Computed values

compound, symmetry, system, method, result
HfTeS, C2/m, "temperature: 600, bands: hse06, doping: 20", "Boltzmann transport at a constant relaxation time (r²SCAN's bands fitted to HSE06's, with spin-orbit coupling)", "S (n-type, 10²⁰ cm⁻³, 600 K, constant τ) -66 μV K⁻¹; n-type conductivity mass at 600 K and a doping level of 10²⁰ cm⁻³ 0.51 m₀; n-type Fermi surface complexity factor Nv*K* at 10²⁰ cm⁻³ and 600 K 6.1; n-type PF_max (600 K, τ = 10 fs) 31.8 μW/(cm K²); best-axis power factor S²σ at optimal electron doping at 600 K for a relaxation time of 10 fs 58.0 μW/(cm K²); best-to-worst-axis S²σ ratio at 600 K, at the electron concentration that maximises the best-axis S²σ 16.8"
WSi2, #180, -, "Boltzmann transport at a constant relaxation time (r²SCAN's bands fitted to HSE06's, with spin-orbit coupling)", "S (n-type, 10²⁰ cm⁻³, 600 K, constant τ) -154 μV K⁻¹; conductivity effective mass at a hole concentration of 10²⁰ cm⁻³ and 600 K 0.72 m₀; thermopower at 600 K for hole doping of 10²⁰ cm⁻³ within the constant scattering time approximation 228 μV K⁻¹; best-to-worst-axis S²σ ratio at 600 K, at the electron concentration that maximises the best-axis S²σ 56.4; best-to-worst-axis S²σ ratio at 600 K, at the hole concentration that maximizes the best-axis S²σ 1.8; n-type Fermi surface complexity factor Nv*K* at 10²⁰ cm⁻³ and 600 K 2.9"